When Be$_{3}$Te$_{8}$SeO$_{16}$F$_{12}$ (P1) is calculated with G₀W₀@r2SCAN (with r2SCAN's spin-orbit coupling added), the smallest direct bandgap in single-shot GW (G₀W₀) with spin–orbit effects is 5.34 eV and the smallest vertical gap minus band gap by single-shot GW including spin-orbit effects is 0.02 eV.
We ran G₀W₀@r2SCAN (with r2SCAN's spin-orbit coupling added) on SnNa$_{2}$Te$_{2}$S (Cmc2$_{1}$) and found that its smallest direct bandgap in single-shot GW (G₀W₀) with spin–orbit effects is 2.63 eV and its smallest vertical gap minus band gap by single-shot GW including spin-orbit effects is 0.00 eV.